DFT results

monoclinic LaTaO4 (P21/c) / r2SCAN / shear modulus 60 GPa / Young's modulus 157 GPa
Dy₂Sc₂S₅ (C2/m, no. 12) / r2SCAN / shear modulus 52 GPa / Young's modulus 130 GPa
TbSc₄S₅ (R-3m, no. 166) / r2SCAN / shear modulus 56 GPa / Young's modulus 144 GPa
defect pyrochlore NaSbO₃ / r2SCAN / shear modulus 83 GPa / Young's modulus 204 GPa
Cr3GeC (Cmcm) / r2SCAN / shear modulus 94.1 GPa / Young's modulus 231 GPa
La₄Ti₃O₁₂ (R-3, no. 148) / r2SCAN / shear modulus 78 GPa / Young's modulus 202 GPa
ErMoC₂ (Pnma, no. 62) / r2SCAN / shear modulus 117 GPa / Young's modulus 296 GPa
BaHI (P4/nmm, no. 129) / r2SCAN+rVV10 / shear modulus 17.8 GPa / Young's modulus 44.5 GPa
Lu₂Ni₃B₆ (Cmmm, no. 65) / r2SCAN / shear modulus 151 GPa / Young's modulus 364 GPa
KSi₄(SeH)₃Se₇ (R3, no. 146) / r2SCAN+rVV10 / shear modulus 6.8 GPa / Young's modulus 16.9 GPa
Tl₂(BH₄)Br (R3m, no. 160) / r2SCAN+rVV10 / shear modulus 7.3 GPa / Young's modulus 19.5 GPa
YMgPd₂ (Fm-3m, no. 225) / r2SCAN / shear modulus 25 GPa / Young's modulus 68 GPa
DyCo₃B₂ (P6/mmm, no. 191) / r2SCAN / shear modulus 142 GPa / Young's modulus 348 GPa
NaLa₅Ti₅O₁₈ (R3, no. 146) / r2SCAN / shear modulus 82 GPa / Young's modulus 212 GPa
Zn(OH)Br (P212121) / r2SCAN+rVV10 / shear modulus 7.1 GPa / Young's modulus 18.7 GPa
half-Heusler HfPdSn (F-43m) / r2SCAN / shear modulus 64.6 GPa / Young's modulus 167 GPa